First-principles data

crystal  symmetry  method  result  observed
KS  P-6m2  r2SCAN  ρ 1.928 g/cm^3; mean NN distance 2.688 Å; unit-cell edge length a 5.022 Å; length of lattice vector c 5.612 Å; mean bond length between the K site and its 6 nearest neighbours 3.235 Å  KS (Na2O2 type, P-62m): density 1.89 g/cm³ (sample heated to 320 C under N2)
ordered Cd0.25Zn0.75Te  Pmm2, No. 25  HSE06  ρ 5.574 g/cm^3; mean NN distance 2.684 Å; unit-cell edge length a 4.410 Å; b lattice parameter 8.846 Å; length of lattice vector c 6.254 Å; avg. distance from Te to its 4 NNs 2.708 Å  -
Hf4Ta4SiGe3  Amm2  PBEsol  ρ 13.11 g/cm^3; mean NN distance 2.725 Å; unit-cell edge length a 5.404 Å; b lattice parameter 5.405 Å; length of lattice vector c 14.60 Å; mean bond length between the Hf site and its 5 nearest neighbours 2.764 Å  -
GeP  P-3m1  r2SCAN+rVV10  ρ 3.961 g/cm^3; mean NN distance 2.342 Å; unit-cell edge length a 3.636 Å; mean bond length between the Ge site and its 4 nearest neighbours 2.368 Å  GeP (tetragonal high-pressure phase (distorted NaCl), quenched, I4mm): density 4.9 g/cm³ (X-ray density)
NaZnP (sodium zinc phosphide)  P-6m2, No. 187  r2SCAN  ρ 3.224 g/cm^3; mean NN distance 2.603 Å; unit-cell edge length a 3.984 Å; length of lattice vector c 4.473 Å; mean bond length between the Na site and its 12 nearest neighbours 3.208 Å  -
LaMoN3 (lanthanum molybdenum nitride)  Pmc21, No. 26  HSE06  ρ 6.710 g/cm^3; mean NN distance 1.953 Å; unit-cell edge length a 3.745 Å; b lattice parameter 5.929 Å; length of lattice vector c 6.173 Å; mean bond length between the La site and its 8 nearest neighbours 2.629 Å  -
Si3CO8  C2, No. 5  PBEsol  ρ 2.641 g/cm^3; mean NN distance 1.524 Å; unit-cell edge length a 6.578 Å; b lattice parameter 6.567 Å; length of lattice vector c 6.529 Å; interaxial angle β in the conventional cell 90.35 deg  -
In3Ga3Sb2P4  Cm, No. 8  r2SCAN  ρ 4.990 g/cm^3; mean NN distance 2.473 Å; unit-cell edge length a 15.59 Å; b lattice parameter 4.150 Å; length of lattice vector c 9.836 Å; interaxial angle β in the conventional cell 105.6 deg  -
PtIr2Cu  P4/mmm  r2SCAN  ρ 19.25 g/cm^3; mean NN distance 2.657 Å; unit-cell edge length a 2.731 Å; length of lattice vector c 7.436 Å; mean bond length between the Pt site and its 12 nearest neighbours 2.730 Å  -
LaYCu2Al6 intermetallic  Amm2, No. 38  r2SCAN  ρ 4.558 g/cm^3; mean NN distance 2.554 Å; unit-cell edge length a 5.956 Å; b lattice parameter 5.949 Å; length of lattice vector c 10.63 Å; average first-shell bond length around the Al site 2.433 Å  -
Ca2HgO3 (calcium mercury oxide)  R-3m, No. 166  r2SCAN  ρ 5.735 g/cm^3; mean NN distance 2.166 Å; unit-cell edge length a 3.491 Å; length of lattice vector c 27.06 Å; mean bond length between the Ca site and its 6 nearest neighbours 2.385 Å  -
MgRuIn intermetallic  Pmmm, No. 47  r2SCAN  ρ 6.527 g/cm^3; mean NN distance 2.706 Å; unit-cell edge length a 3.024 Å; b lattice parameter 4.477 Å; length of lattice vector c 4.514 Å; mean bond length between the In site and its 4 nearest neighbours 2.701 Å  -